Computed values

3C-silicon carbide in F-43m, no. 216, rhodium on the carbon site, +1 charge state, 1 × 10²⁰ defects per cm³, excluding phonon scattering by free carriers by HSE06 (partly with r²SCAN force constants) + T-matrix and Boltzmann transport (remark: the same calculation in r2SCAN missed its lab check on dopants that give free carriers; the defect's scattering is probably a little low; may not be converged in the phonon mesh; from a small supercell, whose images affect the defect strongly) -> lattice thermal conductivity at 300 K with a boundary scattering length of 20 nm 30.4 W/mK, lattice thermal conductivity at 300 K with a boundary scattering length of 100 nm 69.1 W/mK, lattice thermal conductivity at 300 K with a boundary scattering length of 1000 nm 121 W/mK